{"compound": "gas-phase dissociative ionization e⁻ + BMe(OtBu) → B(OtBu) + CH3⁺ + 2 e⁻", "method": "CCSD(T)//ωB97X-D3(BJ)", "remark": "not checked against measurements", "thermochemical onset at 0 K [eV]": 12.03}
{"compound": "gas-phase dissociative electron attachment e⁻ + InH2(NHtBu) → InH(NHtBu)⁻ + H", "method": "r2SCAN-D4//ωB97X-D3(BJ)", "remark": "not checked against measurements", "thermochemical onset at 0 K [eV]": 1.38}
{"compound": "H atom elimination from Si2H3 upon gas-phase electron capture to leave the SiHSiH⁻ anion", "system": "parent molecule: disilenyl radical", "method": "B2GP-PLYP-D3(BJ)//ωB97X-D3(BJ)", "remark": "not checked against measurements", "thermochemical onset at 0 K [eV]": 1.11}
{"compound": "gas-phase dissociative ionization e⁻ + BMe(NMe2)2 → B(NMe2)2 + CH3⁺ + 2 e⁻", "method": "ωB97M-V//ωB97X-D3(BJ)", "remark": "not checked against measurements", "thermochemical onset at 0 K [eV]": 14.11}
{"compound": "the gas-phase ion-pair formation e⁻ + ZrH3(SH) → ZrH2(SH)⁺ + H⁻ + e⁻", "method": "r2SCAN-D4//ωB97X-D3(BJ)", "remark": "not checked against measurements", "thermochemical onset at 0 K [eV]": 9.46}
{"compound": "gas-phase ion-pair dissociation e⁻ + TiClBr → TiCl⁺ + Br⁻ + e⁻", "method": "PBE0-D3(BJ)//ωB97X-D3(BJ)", "remark": "not checked against measurements", "thermochemical onset at 0 K [eV]": 8.10}
{"compound": "gas-phase dissociative electron attachment e⁻ + ZnEt → Zn + C2H5⁻", "method": "CCSD(T)//ωB97X-D3(BJ)", "remark": "not checked against measurements", "thermochemical onset at 0 K [eV]": 0.73}
{"compound": "neutral loss of OH on electron ionization of gaseous NbO2(OH) (products: NbO2⁺ + OH + 2 e⁻)", "method": "B2GP-PLYP-D3(BJ)//ωB97X-D3(BJ)", "remark": "not checked against measurements", "thermochemical onset at 0 K [eV]": 12.61}
{"compound": "gas-phase dissociative electron attachment e⁻ + ZnMe(OH) → Zn(OH) + CH3⁻", "method": "ωB97M-V//ωB97X-D3(BJ)", "remark": "not checked against measurements", "thermochemical onset at 0 K [eV]": 3.21}
{"compound": "gas-phase DEA channel GeF4(PH3) + e⁻ → GeF3(PH3)⁻ (as loosely bound fragments) + F", "method": "PBE0-D3(BJ)//ωB97X-D3(BJ)", "remark": "not checked against measurements", "thermochemical onset at 0 K [eV]": 1.36}
{"compound": "the gas-phase ion-pair formation e⁻ + SnH3(CF3) → SnH3⁺ + CF3⁻ + e⁻", "method": "PBE0-D3(BJ)//ωB97X-D3(BJ)", "remark": "not checked against measurements", "thermochemical onset at 0 K [eV]": 8.82}
{"compound": "the gas-phase dissociative ionization e⁻ + RhI2 → RhI + I⁺ + 2 e⁻", "method": "CCSD(T)//ωB97X-D3(BJ)", "remark": "not checked against measurements; includes a large, rough spin-orbit shift; a ground state's spin is unsure", "thermochemical onset at 0 K [eV]": 12.24}
{"compound": "reaction Y(SH)2(g) + e⁻ → Y(SH)(g) + SH⁺(g) + 2e⁻", "method": "r2SCAN-D4//ωB97X-D3(BJ)", "remark": "not checked against measurements", "thermochemical onset at 0 K [eV]": 14.32}
{"compound": "the gas-phase dissociative electron attachment e⁻ + Si(OH)(OtBu) → Si(OH)⁻ + OtBu", "method": "CCSD(T)//ωB97X-D3(BJ)", "remark": "not checked against measurements", "thermochemical onset at 0 K [eV]": 4.51}
{"compound": "gas-phase ion-pair formation e⁻ + TiCl2(NMe2)2 → TiCl2(NMe2)⁺ + NMe2⁻ + e⁻", "method": "B2GP-PLYP-D3(BJ)//ωB97X-D3(BJ)", "remark": "not checked against measurements", "thermochemical onset at 0 K [eV]": 10.31}
{"compound": "electron-impact ion-pair formation from gas-phase C2F3Br giving rearranged CFBrCF⁺ and F⁻", "system": "parent molecule: bromotrifluoroethylene", "method": "ωB97M-V//ωB97X-D3(BJ)", "remark": "not checked against measurements; a ground state's spin is unsure", "thermochemical onset at 0 K [eV]": 11.55}